DFT results

Conduction electrons in Zr$_{2}$NiP$_{2}$ in #194 was studied in r2SCAN+SOC (remark: The undoped crystal's own electrons and holes change the coefficient by 10 μV/K or more up to 10²¹ per cm³ at 300 K, up to 10²¹ at 600 K and up to 10²¹ at 900 K, and the second set's often at heavier doping and lower temperature too. Those values hang on the overlap, and on giving electrons and holes the same relaxation time. r2SCAN can close a real gap. HSE06 gives these bands no gap), where its (PF/τ)_max (300 K) equals 5.8 ×10¹⁰ W/(m K² s), its (PF/τ)_max (600 K) equals 17 ×10¹⁰ W/(m K² s) and its (PF/τ)_max (900 K) equals 27 ×10¹⁰ W/(m K² s).